Calculated properties

K2NaI2Br (space group Immm) by rSCAN (remark: doubtful: it includes the strain energy of another functional's geometry) -> ΔE_mix vs. Immm K2NaI3 and Immm K2NaBr3 7.552 meV/atom